Relaxed structures from a DFT study of an N vacancy near the interface of Al2SiO5 on GaN(0001)

They can include metastable forms and reference structures, such as a clean host or a free molecule. Learned potentials proposed many of the starting structures, and made any amorphous part.

A periodic cell (Al30Ga75H4N74O76Si15, charge +3), relaxed in r2SCAN:
274
Lattice="11.4785 0 0 -0.4415 11.47 0 0.5053 -0.5656 23.5528" pbc="T T T"
N 3.581 0.929 0.045
N 8.958 2.483 -0.001
N 0.466 1.674 0.101
N 2.69 3.969 0.08
N 8.059 5.543 0.089
N 10.269 7.837 0.068
N 7.221 8.601 0.068
N 0.977 10.135 0.059
N 9.369 10.868 0.103
Ga 5.377 1.498 0.501
Ga 3.603 7.529 0.541
Ga 8.447 0.698 0.562
Ga 7.557 3.74 0.599
Ga 4.499 4.517 0.578
Ga 1.396 5.304 0.607
Ga 9.861 6.001 0.612
Ga 6.676 6.819 0.634
Ga 5.828 9.819 0.587
Ga 2.795 10.561 0.613
Ga 2.245 2.204 0.707
Ga 10.701 3.017 0.7
Ga 0.57 8.325 0.662
Ga 8.928 9.07 0.737
Ga -0.343 11.38 0.739
N 8.451 0.682 2.528
N 5.382 1.449 2.494
N 3.597 7.558 2.543
N 2.281 2.195 2.639
N 10.677 2.984 2.635
N 7.577 3.739 2.556
N 4.498 4.494 2.558
N 1.406 5.293 2.574
N 9.808 6.034 2.578
N 6.704 6.806 2.593
N 0.542 8.332 2.602
N 5.828 9.882 2.551
N 2.74 10.623 2.581
N 8.93 9.097 2.655
N -0.364 11.381 2.659
Ga 6.692 0.186 3.191
Ga 3.631 0.928 3.21
Ga 8.895 2.468 3.199
Ga 5.811 3.228 3.184
Ga 2.732 4.006 3.194
Ga 11.13 4.774 3.23
Ga 8.028 5.53 3.195
Ga 4.928 6.287 3.174
Ga 1.864 7.058 3.231
Ga 10.255 7.812 3.237
Ga 7.139 8.589 3.209
Ga 4.06 9.334 3.181
Ga 0.982 10.112 3.242
Ga 9.335 10.891 3.244
Ga 0.515 1.7 3.266
N 4.929 6.287 5.145
N 6.696 0.186 5.168
N 3.614 0.935 5.202
N 0.513 1.697 5.224
N 8.901 2.466 5.165
N 5.81 3.226 5.161
N 2.722 3.995 5.17
N 11.125 4.761 5.182
N 8.022 5.526 5.161
N 1.847 7.06 5.186
N 10.24 7.83 5.194
N 7.133 8.593 5.167
N 4.054 9.348 5.159
N 0.962 10.123 5.202
N 9.34 10.894 5.193
Ga 11.544 -0.09 5.836
Ga 8.464 0.691 5.809
Ga 5.381 1.455 5.795
Ga 2.277 2.223 5.799
Ga 10.663 2.984 5.803
Ga 7.577 3.743 5.777
Ga 4.487 4.515 5.777
Ga 1.409 5.277 5.803
Ga 9.793 6.035 5.778
Ga 6.687 6.806 5.778
Ga 3.622 7.561 5.791
Ga 0.531 8.336 5.819
Ga 8.894 9.104 5.799
Ga 5.814 9.861 5.79
Ga 2.731 10.602 5.801
N 4.477 4.511 7.748
N 9.8 6.031 7.727
N 6.679 6.81 7.742
N 3.623 7.563 7.745
N 11.527 -0.092 7.816
N 8.467 0.691 7.776
N 5.36 1.455 7.827
N 2.261 2.212 7.82
N 10.662 2.983 7.773
N 7.569 3.737 7.753
N 1.412 5.277 7.766
N 0.538 8.355 7.782
N 8.886 9.113 7.76
N 5.815 9.869 7.756
N 2.721 10.603 7.81
Ga 3.577 0.918 8.251
Ga 8.022 5.546 8.317
Ga 10.223 7.83 8.32
Ga 6.722 0.157 8.367
Ga 0.47 1.692 8.409
Ga 8.899 2.474 8.388
Ga 5.801 3.28 8.365
Ga 2.729 4.019 8.405
Ga 11.125 4.771 8.364
Ga 4.922 6.287 8.407
Ga 1.869 7.068 8.385
Ga 7.131 8.584 8.401
Ga 4.075 9.316 8.41
Ga 0.941 10.133 8.447
Ga 9.313 10.87 8.455
N 10.226 7.83 10.235
N 11.144 4.772 10.346
N 8.032 5.551 10.252
N 1.877 7.082 10.332
N 4.1 9.3 10.349
N 6.701 0.2 10.352
N 0.452 1.686 10.397
N 8.898 2.491 10.364
N 5.773 3.26 10.389
N 2.727 4 10.381
N 4.916 6.248 10.365
N 7.116 8.588 10.368
O 3.585 0.916 10.518
N 0.932 10.183 10.469
N 9.258 10.881 10.459
Ga 5.397 1.465 10.692
Ga 9.793 6.076 10.833
Ga 7.58 3.804 10.884
Ga 6.68 6.786 10.909
Ga 0.49 8.314 10.871
Ga 2.183 2.281 10.959
Ga 10.639 3.03 10.956
Ga 1.424 5.33 10.96
Ga 8.895 9.021 11.04
Ga 5.825 9.865 11.036
Ga 11.44 -0.081 11.087
Ga 8.428 0.755 11.088
Ga 4.46 4.532 11.121
Ga 3.626 7.522 11.126
Ga 2.735 10.39 11.119
H 9.103 8.705 12.534
O 0.388 8.05 12.644
O 7.722 3.957 12.709
O 9.799 5.817 12.707
O 6.816 6.461 12.709
O 1.85 2.209 12.765
O 3.105 9.696 12.758
O 5.958 10.416 12.76
O 4.243 4.012 12.897
O 1.249 5.361 12.873
O 3.618 6.926 12.858
O 10.984 0.298 12.993
O 8.482 1.216 12.987
O 10.806 3.195 12.989
Al 11.128 4.928 13.437
Al 0.278 1.787 13.547
Al 8.215 5.564 13.487
Al 8.197 2.764 13.884
Al 2.341 6.412 13.87
Al 9.448 0.112 14.025
O 3.539 0.455 13.961
Si 0.453 8.594 14.12
O 8.16 10.001 14.129
Al 2.819 1.943 14.203
Si 6.42 10.018 14.236
O 1.055 10.088 14.201
Si 2.701 10.383 14.16
Al 6.242 6.918 14.347
Si 4.353 4.452 14.439
O 8.045 6.917 14.738
O 5.932 8.557 14.675
O 8.87 4.306 14.8
O 5.617 5.339 14.855
O 1.392 7.485 14.941
O 10.576 8.206 14.937
O 6.986 2.428 15.027
Al 8.831 8.483 15.012
O 1.184 1.671 15.067
O 3.071 5.309 15.109
O 3.889 2.977 15.166
O 11.188 5.32 15.195
O 6.109 11.096 15.365
O 9.768 1.053 15.468
O 3.285 9.915 15.578
Si 9.839 4.77 16.017
Al 0.101 6.904 16.274
O 8.769 9.335 16.482
Al 1.116 0.753 16.575
Si 6.699 2.526 16.565
O 0.385 10.549 16.669
O 10.292 3.417 16.813
O 5.346 1.667 16.936
O 9.626 6.114 16.9
Al 6.292 -0.043 17.015
Al 3.666 2.434 16.974
Al 2.903 5.1 16.988
O 2.819 0.812 17.095
O 1.965 3.414 17.12
Al 9.558 1.434 17.195
Al 3.022 10.534 17.167
O 6.89 3.924 17.281
O 1.462 6.13 17.257
O 7.664 1.375 17.43
O 11.4 8.067 17.592
O 4.212 3.989 17.694
O 3.851 6.651 17.679
O 6.702 6.798 17.745
Al 0.368 3.28 17.767
O 11.459 1.439 17.876
Si 0.469 9.519 17.901
O 2.134 9.202 18.041
Si 8.367 9.676 17.96
O 6.784 10.121 17.98
O 4.491 10.839 18.066
Al 8.433 6.668 18.244
O 9.519 -0.241 18.302
Al 2.261 7.374 18.334
Si 5.287 6.926 18.517
Al 5.742 4.169 18.605
O 8.628 8.353 18.842
O 9.218 2.485 19.041
O 11.368 4.111 19.2
O 8.823 5.22 19.236
O 11.436 10.273 19.209
Al 10.907 0.19 19.312
O 4.957 8.327 19.253
Al 5.506 10.006 19.262
Al 7.597 1.738 19.449
O 6.26 2.838 19.62
Si 9.774 4.003 19.584
O 5.391 5.627 19.553
O 2.042 6.982 19.963
O 7.096 0.141 20.062
O 10.708 0.935 20.946
O 5.338 10.022 21.093
O 10.1 3.7 21.204
O 1.752 -0.36 21.345
O 7.801 2.121 21.282
O 1.45 2.565 21.293
O 2.316 4.741 21.263
O 9.357 7.25 21.325
O 8.022 9.819 21.326
O 4.645 2.682 21.386
O 0.286 6.034 21.449
Si 2.373 6.38 21.43
O 6.319 7.519 21.365
O 2.891 9.024 21.368
Si 6.278 2.988 21.516
Al 0.462 4.226 21.513
O 6.707 4.533 21.489
Al 5.634 5.898 21.518
O 4.013 6.694 21.476
O 0.191 8.661 21.465
Si 6.752 10.777 21.519
Al 4.572 8.444 21.569
Al 9.498 2.102 21.73
Al 7.913 8.108 21.728
Al 0.872 1.012 21.811
Al 3.071 3.239 21.781
Si 1.491 9.59 21.834
Si 10.852 7.31 21.861
H 4.026 0.357 22.578
H 8.506 4.985 22.62
H 9.875 10.229 22.636
N 7.181 -0.342 23.271
N 6.331 2.689 23.399
N 2.292 6.525 23.354
N 11.667 4.16 23.479
N 5.451 5.72 23.531
N 4.606 8.743 23.517

A periodic cell (Al30Ga75H4N74O76Si15, charge +1), relaxed in r2SCAN:
274
Lattice="11.4785 0 0 -0.4415 11.47 0 0.5053 -0.5656 23.5528" pbc="T T T"
N 3.602 0.929 0.025
N 0.479 1.665 0.046
N 7.251 8.617 0.05
N 1.007 10.14 0.031
N 2.707 3.966 0.081
N 8.089 5.561 0.077
N 10.293 7.851 0.059
N 9.397 10.875 0.079
Ga 8.475 0.724 0.51
Ga 5.4 1.503 0.491
Ga 3.654 7.54 0.547
Ga 7.584 3.746 0.557
Ga 4.519 4.523 0.577
Ga 1.427 5.295 0.632
Ga 9.892 6.011 0.615
Ga 6.712 6.834 0.631
Ga 5.86 9.841 0.565
Ga 2.829 10.561 0.59
Ga 2.255 2.195 0.686
Ga 10.705 3.004 0.657
Ga 0.596 8.338 0.656
Ga 8.954 9.086 0.729
Ga -0.314 11.384 0.718
N 8.498 0.694 2.487
N 5.421 1.456 2.471
N 7.623 3.752 2.518
N 4.527 4.51 2.547
N 3.635 7.569 2.54
N 5.866 9.886 2.528
N 2.311 2.2 2.611
N 10.715 2.986 2.601
N 1.446 5.303 2.585
N 9.85 6.048 2.575
N 6.743 6.819 2.587
N 0.584 8.342 2.593
N 8.97 9.107 2.646
N 2.776 10.625 2.552
N -0.32 11.386 2.637
Ga 6.74 0.193 3.161
Ga 3.666 0.933 3.187
Ga 8.935 2.476 3.178
Ga 5.855 3.244 3.151
Ga 2.771 4.004 3.196
Ga 11.165 4.774 3.224
Ga 8.07 5.538 3.186
Ga 4.966 6.297 3.178
Ga 1.904 7.069 3.241
Ga 10.298 7.824 3.241
Ga 7.178 8.602 3.209
Ga 4.098 9.35 3.179
Ga 1.027 10.124 3.245
Ga 9.379 10.904 3.232
Ga 0.553 1.705 3.259
N 6.758 0.185 5.118
N 3.664 0.945 5.144
N 8.958 2.476 5.139
N 5.866 3.257 5.104
N 8.08 5.542 5.146
N 4.972 6.304 5.143
N 4.095 9.365 5.146
N 0.57 1.702 5.208
N 2.77 3.999 5.159
N 11.173 4.769 5.176
N 1.895 7.073 5.196
N 10.3 7.842 5.195
N 7.185 8.604 5.165
N 1.02 10.138 5.2
N 9.403 10.9 5.181
Ga 5.434 1.474 5.737
Ga 8.515 0.698 5.786
Ga 2.349 2.214 5.819
Ga 10.724 2.984 5.801
Ga 7.628 3.752 5.757
Ga 4.537 4.519 5.77
Ga 1.462 5.278 5.808
Ga 9.848 6.048 5.787
Ga 6.737 6.811 5.773
Ga 3.671 7.585 5.804
Ga 0.588 8.36 5.84
Ga 8.952 9.114 5.802
Ga 5.854 9.876 5.782
Ga 2.791 10.645 5.829
Ga 0.128 -0.077 5.852
N 8.541 0.695 7.739
N 5.464 1.495 7.653
N 7.644 3.756 7.713
N 4.529 4.518 7.733
N 9.865 6.054 7.74
N 6.734 6.809 7.732
N 5.846 9.875 7.743
N 11.604 -0.078 7.84
N 2.347 2.208 7.788
N 10.743 2.982 7.764
N 1.468 5.281 7.768
N 3.676 7.587 7.762
N 0.603 8.386 7.809
N 8.954 9.114 7.764
N 2.791 10.655 7.801
Ga 6.754 0.206 8.3
Ga 5.872 3.267 8.338
Ga 8.082 5.544 8.32
Ga 0.585 1.713 8.429
Ga 8.966 2.485 8.356
Ga 2.784 3.995 8.407
Ga 11.18 4.77 8.371
Ga 4.97 6.287 8.393
Ga 1.92 7.07 8.389
Ga 10.299 7.848 8.362
Ga 7.175 8.597 8.364
Ga 4.09 9.36 8.438
Ga 9.377 10.886 8.447
Ga 3.728 0.966 8.485
Ga 1.049 10.173 8.486
N 6.68 0.243 10.236
N 8.964 2.497 10.307
N 5.83 3.231 10.331
N 11.178 4.764 10.348
N 8.083 5.534 10.254
N 1.917 7.069 10.331
N 10.313 7.839 10.306
N 7.147 8.585 10.317
N 0.562 1.705 10.435
N 2.761 4.013 10.394
N 4.959 6.237 10.36
N 4.09 9.303 10.425
N 9.303 10.891 10.444
Ga 5.142 1.402 10.523
N 1.026 10.211 10.559
Ga 7.606 3.754 10.893
Ga 9.832 6.061 10.856
Ga 6.732 6.781 10.87
Ga 0.582 8.319 10.939
Ga 5.87 9.921 10.913
Ga 8.378 0.772 10.971
Ga 10.679 3.014 10.985
Ga 1.449 5.319 10.959
Ga 8.913 9.04 11.014
Ga 11.483 -0.044 11.094
Ga 2.258 2.316 11.123
Ga 4.535 4.475 11.055
Ga 3.672 7.478 11.117
Ga 2.806 10.382 11.343
O 3.837 1.417 11.907
H 8.994 8.644 12.495
O 6.003 10.491 12.61
O 7.804 3.884 12.719
O 9.827 5.822 12.74
O 6.823 6.406 12.664
O 0.956 8.166 12.742
O 8.435 1.206 12.807
O 4.233 4.002 12.934
O 1.202 5.428 12.87
O 3.607 6.991 12.89
O 11.061 0.35 12.974
O 1.847 2.474 12.967
O 10.797 3.187 12.983
O 3.321 10.121 13.058
Al 11.13 4.885 13.466
Al 8.214 5.512 13.471
Al 3.528 2.22 13.56
Al 0.361 1.847 13.65
Al 9.448 0.182 13.825
Al 2.206 6.588 13.815
Al 8.21 2.629 13.953
O 8.125 10.121 14.012
Si 6.414 10.118 14.089
Si 0.514 8.734 14.181
Al 6.282 6.999 14.26
O 3.25 0.81 14.537
Si 4.299 4.639 14.465
O 5.959 8.642 14.533
O 10.456 8.701 14.494
O 1.231 10.138 14.498
Si 2.778 10.694 14.452
O 8.073 6.967 14.655
O 8.777 4.325 14.836
O 5.559 5.523 14.837
Al 8.775 8.59 14.824
O 6.806 2.466 14.93
O 3.97 3.148 15.139
O 2.98 5.454 15.099
O 1.182 7.482 15.07
O 6.436 -0.305 15.205
O 9.312 1.328 15.168
O 0.498 1.624 15.318
O 11.152 5.257 15.256
O 3.492 10.285 15.913
Si 9.75 4.754 16.032
Al 0.097 6.763 16.419
O 8.597 9.31 16.351
Si 6.57 2.452 16.49
Al 5.573 -0.361 16.691
Al 1.067 0.821 16.664
O 5.236 1.52 16.842
Al 3.581 2.428 16.815
Al 9.445 1.506 16.936
O 10.101 3.383 16.856
O 9.613 6.111 16.915
O 0.747 10.581 16.941
O 1.768 3.493 16.958
Al 2.779 5.061 16.97
O 6.553 3.903 17.159
O 2.68 0.986 17.35
O 7.713 1.638 17.425
O 1.442 6.173 17.422
O 11.135 8.143 17.389
Al 2.627 10.63 17.479
Al 11.715 3.245 17.72
O 3.864 6.631 17.695
O 6.683 6.802 17.715
O 6.499 10.144 17.75
O 3.992 3.917 17.763
Si 8.114 9.736 17.779
O 11.278 1.409 17.893
Si 0.338 9.414 18.014
O 9.343 -0.22 18.102
Al 8.395 6.747 18.232
O 1.973 9.051 18.262
O 4.19 10.821 18.265
Si 5.301 6.917 18.525
Al 2.383 7.318 18.477
Al 5.569 4.105 18.582
O 8.436 8.478 18.756
O 11.299 4.13 19.144
Al 10.673 0.177 19.232
Al 5.443 10.073 19.237
O 11.124 10.186 19.213
Al 7.53 1.742 19.334
O 9.146 2.556 19.322
O 8.81 5.32 19.26
O 4.959 8.32 19.279
O 5.382 5.601 19.541
O 6.197 2.83 19.608
Si 9.737 4.084 19.642
O 7.115 0.086 19.942
O 2.058 6.943 20.078
O 10.652 0.911 20.892
O 5.367 10.041 21.088
O 1.723 -0.384 21.27
O 7.681 1.992 21.306
O 1.414 2.563 21.288
O 10.101 3.777 21.262
O 2.329 4.723 21.317
O 9.387 7.327 21.283
O 6.368 7.511 21.339
O 2.944 9.058 21.35
O 8.058 9.867 21.326
O 4.621 2.62 21.403
O 0.253 8.627 21.439
Si 6.252 2.944 21.507
O 6.711 4.486 21.48
Al 5.69 5.886 21.513
O 0.228 5.994 21.455
Si 2.454 6.345 21.513
O 4.073 6.686 21.5
Al 4.62 8.45 21.537
Si 6.777 10.819 21.473
Al 9.432 2.127 21.585
Al 0.452 4.226 21.57
Al 0.823 0.985 21.741
Al 7.939 8.155 21.71
Al 3.054 3.199 21.788
Si 1.527 9.588 21.807
Si 10.871 7.309 21.85
H 4.058 0.363 22.557
H 8.554 5.01 22.609
H 9.906 10.23 22.612
N 7.198 -0.331 23.247
N 6.332 2.7 23.406
N 2.326 6.524 23.369
N 9.476 1.934 23.455
N 11.699 4.166 23.511
N 5.492 5.725 23.527
N 4.642 8.743 23.495

A periodic cell (Al30Ga75H4N74O76Si15, net moment 1 μB), relaxed in r2SCAN:
274
Lattice="11.4785 0 0 -0.4415 11.47 0 0.5053 -0.5656 23.5528" pbc="T T T"
N 3.584 0.915 0.025
N 0.989 10.124 0.032
N 0.462 1.651 0.051
N 2.694 3.95 0.076
N 8.071 5.542 0.077
N 10.273 7.833 0.052
N 7.231 8.602 0.051
N 9.375 10.86 0.081
Ga 8.449 0.702 0.529
Ga 5.382 1.489 0.494
Ga 7.563 3.73 0.573
Ga 4.508 4.505 0.575
Ga 1.408 5.279 0.624
Ga 9.873 5.992 0.611
Ga 6.694 6.819 0.636
Ga 3.637 7.524 0.551
Ga 5.841 9.829 0.575
Ga 2.81 10.547 0.6
Ga 2.24 2.182 0.691
Ga 10.691 2.992 0.668
Ga 0.575 8.319 0.652
Ga 8.934 9.069 0.733
Ga -0.337 11.368 0.722
N 8.463 0.679 2.5
N 5.392 1.443 2.476
N 7.591 3.736 2.53
N 4.508 4.492 2.547
N 3.614 7.554 2.539
N 5.841 9.878 2.536
N 2.286 2.186 2.616
N 10.684 2.973 2.606
N 1.421 5.287 2.576
N 9.821 6.031 2.57
N 6.719 6.806 2.59
N 0.556 8.324 2.586
N 8.941 9.093 2.648
N 2.751 10.611 2.56
N -0.353 11.371 2.639
Ga 6.705 0.184 3.186
Ga 3.642 0.92 3.203
Ga 8.902 2.461 3.194
Ga 5.826 3.222 3.176
Ga 2.749 3.993 3.2
Ga 11.138 4.763 3.225
Ga 8.042 5.522 3.198
Ga 4.943 6.279 3.186
Ga 1.878 7.054 3.236
Ga 10.268 7.808 3.241
Ga 7.149 8.591 3.223
Ga 4.076 9.335 3.19
Ga 0.996 10.106 3.242
Ga 9.343 10.89 3.244
Ga 0.523 1.692 3.261
N 6.709 0.185 5.149
N 5.828 3.227 5.135
N 4.946 6.283 5.148
N 3.627 0.929 5.169
N 0.53 1.691 5.207
N 8.913 2.461 5.154
N 2.744 3.989 5.164
N 11.14 4.76 5.172
N 8.043 5.524 5.158
N 1.866 7.06 5.184
N 10.26 7.827 5.191
N 7.147 8.597 5.178
N 4.072 9.349 5.157
N 0.979 10.118 5.194
N 9.352 10.891 5.191
Ga 11.561 -0.094 5.845
Ga 8.466 0.687 5.826
Ga 5.388 1.458 5.8
Ga 2.302 2.209 5.811
Ga 10.679 2.977 5.797
Ga 7.586 3.737 5.79
Ga 4.514 4.503 5.796
Ga 1.43 5.27 5.803
Ga 9.812 6.035 5.795
Ga 6.706 6.801 5.788
Ga 3.642 7.565 5.804
Ga 0.549 8.336 5.835
Ga 8.917 9.1 5.815
Ga 5.825 9.876 5.818
Ga 2.748 10.612 5.821
N 7.582 3.738 7.748
N 9.826 6.041 7.746
N 6.704 6.807 7.746
N 11.546 -0.097 7.819
N 8.464 0.691 7.786
N 5.362 1.474 7.761
N 2.288 2.207 7.798
N 10.688 2.983 7.752
N 4.513 4.504 7.758
N 1.436 5.277 7.759
N 3.647 7.568 7.755
N 0.56 8.355 7.794
N 8.919 9.101 7.775
N 5.82 9.896 7.782
N 2.737 10.612 7.801
Ga 8.045 5.533 8.337
Ga 6.681 0.228 8.437
Ga 3.622 0.924 8.358
Ga 0.503 1.696 8.4
Ga 8.923 2.482 8.382
Ga 5.822 3.235 8.446
Ga 2.758 4.007 8.392
Ga 11.151 4.762 8.367
Ga 4.946 6.283 8.412
Ga 1.892 7.063 8.394
Ga 10.263 7.833 8.377
Ga 7.143 8.595 8.388
Ga 4.072 9.332 8.437
Ga 0.974 10.136 8.475
Ga 9.322 10.875 8.46
O 3.513 0.878 10.332
N 8.948 2.505 10.333
N 11.182 4.76 10.338
N 8.079 5.551 10.273
N 1.912 7.059 10.337
N 10.297 7.832 10.325
N 7.125 8.592 10.335
N 6.627 0.301 10.374
N 0.483 1.69 10.38
N 5.831 3.246 10.405
N 2.765 3.992 10.371
N 4.944 6.266 10.377
N 4.076 9.318 10.398
N 0.964 10.168 10.507
N 9.272 10.874 10.46
Ga 2.241 2.233 10.895
Ga 7.609 3.782 10.912
Ga 1.462 5.303 10.949
Ga 9.842 6.052 10.855
Ga 6.72 6.791 10.898
Ga 0.577 8.311 10.95
Ga 5.84 9.931 10.94
Ga 8.392 0.767 11.004
Ga 10.68 3.012 10.975
Ga 4.527 4.506 11.05
Ga 8.89 9.027 11.037
Ga 11.467 -0.071 11.062
Ga 3.659 7.531 11.124
Ga 2.777 10.526 11.135
Ga 5.384 1.525 11.405
H 8.955 8.608 12.522
O 7.867 3.892 12.738
O 9.9 5.787 12.741
O 6.881 6.426 12.697
O 6.065 10.383 12.661
O 8.515 1.228 12.848
O 2.186 2.13 12.752
O 0.992 8.162 12.761
O 11.054 3.17 12.948
O 4.24 4.141 12.928
O 1.282 5.435 12.874
O 3.637 7.113 12.918
O 3.327 10.396 12.881
O 11.144 0.343 12.953
Al 0.611 1.784 13.531
Al 3.881 2.224 13.507
Al 11.221 4.871 13.467
Al 8.286 5.52 13.473
Al 2.226 6.661 13.8
Al 9.565 0.23 13.86
Al 8.254 2.64 13.982
O 8.227 10.174 14.046
Si 6.527 10.13 14.14
Si 0.586 8.807 14.183
Al 6.382 7.025 14.305
O 1.345 10.203 14.44
Si 2.885 10.787 14.368
Si 4.323 4.728 14.466
O 10.53 8.826 14.505
O 3.47 0.891 14.585
O 8.188 6.971 14.66
O 6.12 8.663 14.662
O 8.845 4.321 14.839
Al 8.852 8.622 14.828
O 6.843 2.486 14.938
O 5.586 5.593 14.877
O 4.064 3.22 15.116
O 2.995 5.509 15.105
O 1.225 7.549 15.092
O 6.527 -0.264 15.218
O 9.39 1.353 15.222
O 0.67 1.618 15.21
O 11.206 5.289 15.252
O 3.565 10.285 15.837
Si 9.812 4.774 16.03
Al 0.147 6.786 16.413
O 8.653 9.3 16.376
Si 6.588 2.454 16.493
Al 1.093 0.81 16.607
Al 5.617 -0.356 16.67
Al 3.606 2.416 16.738
O 5.256 1.522 16.829
O 10.164 3.412 16.862
O 1.794 3.498 16.92
O 9.654 6.12 16.92
O 0.769 10.562 16.88
Al 9.46 1.546 16.99
Al 2.809 5.063 16.957
O 6.581 3.9 17.174
O 2.703 0.972 17.302
O 7.71 1.614 17.421
O 1.469 6.169 17.423
O 11.162 8.14 17.408
Al 2.666 10.618 17.396
Al 0.289 3.245 17.721
O 4.005 3.894 17.744
O 3.888 6.614 17.689
O 6.716 6.788 17.724
O 11.312 1.402 17.843
Si 8.148 9.726 17.796
O 6.531 10.129 17.755
Si 0.379 9.422 17.99
O 9.356 -0.225 18.141
Al 8.431 6.735 18.235
O 2.015 9.052 18.219
O 4.212 10.804 18.22
Si 5.324 6.9 18.517
Al 2.412 7.318 18.472
Al 5.569 4.085 18.578
O 8.465 8.464 18.77
Al 10.706 0.183 19.225
O 9.178 2.525 19.221
O 11.344 4.085 19.174
O 8.85 5.291 19.244
Al 5.447 10.057 19.219
O 11.191 10.215 19.19
Al 7.546 1.727 19.331
O 4.963 8.306 19.258
O 5.389 5.585 19.535
O 6.212 2.818 19.608
Si 9.759 4.041 19.618
O 7.096 0.085 19.95
O 2.048 6.938 20.067
O 10.658 0.905 20.891
O 5.35 10.022 21.073
O 10.089 3.731 21.241
O 1.722 -0.398 21.281
O 7.714 2.01 21.278
O 1.42 2.545 21.283
O 2.317 4.714 21.304
O 9.367 7.312 21.28
O 6.351 7.5 21.337
O 8.038 9.85 21.322
O 4.622 2.636 21.387
O 11.679 5.975 21.437
O 0.235 8.613 21.435
O 2.927 9.035 21.351
Si 6.258 2.941 21.492
Al 0.444 4.209 21.544
O 6.716 4.484 21.477
Al 5.681 5.873 21.513
Si 2.445 6.337 21.503
O 4.064 6.672 21.486
Al 4.607 8.438 21.544
Si 6.757 10.801 21.47
Al 9.443 2.097 21.631
Al 0.828 0.973 21.749
Al 7.921 8.141 21.714
Al 3.051 3.193 21.784
Si 10.852 7.291 21.844
Si 1.512 9.57 21.811
H 4.038 0.344 22.557
H 8.53 4.986 22.609
H 9.879 10.219 22.614
N 7.178 -0.342 23.241
N 6.323 2.681 23.391
N 2.309 6.51 23.356
N 9.46 1.913 23.481
N 11.681 4.148 23.494
N 5.475 5.709 23.522
N 4.625 8.729 23.496
